{"formula": "L10 TiAl", "case": "-2% axial strain in the [100] direction", "xc": "PBEsol", "lowest optical phonon at the zone centre (negative if imaginary) [cm⁻¹]": 268.5}
{"formula": "SnNbGe2", "sg": "Pmm2", "xc": "PBEsol", "lowest optical phonon at the zone centre (negative if imaginary) [cm⁻¹]": -85.73}
{"formula": "ScCa2BiO6", "sg": "P4/mmm", "xc": "MACE-MPA-0 (machine-learned potential)", "lowest optical phonon at the zone centre (negative if imaginary) [cm⁻¹]": -146.7}
{"formula": "Sr3CaNb2O9", "sg": "P-3m1", "xc": "PBE", "lowest optical phonon at the zone centre (negative if imaginary) [cm⁻¹]": -157.5}
{"formula": "ordered Zr0.5Ti0.5N", "sg": "P-6m2", "case": "ε_biax = +1.5% in the (0001) plane", "xc": "PBEsol", "lowest optical phonon at the zone centre (negative if imaginary) [cm⁻¹]": 202.2}
{"formula": "Cu2NCl", "sg": "C2", "xc": "PBE", "lowest optical phonon at the zone centre (negative if imaginary) [cm⁻¹]": 75.00}
{"formula": "TaWSi4", "sg": "Cmmm", "case": "ε = -2.25% along [001], all other strain components zero", "xc": "PBEsol", "lowest optical phonon at the zone centre (negative if imaginary) [cm⁻¹]": 145.1}
{"formula": "zircon-type ScPO4", "case": "ε_biax = -1% in the (001) plane", "xc": "PBE", "lowest optical phonon at the zone centre (negative if imaginary) [cm⁻¹]": 123.2, "mean electronic relative permittivity": 3.823, "long-wavelength refractive index (mean over directions)": 1.955, "birefringence (extraordinary less ordinary index)": 0.139}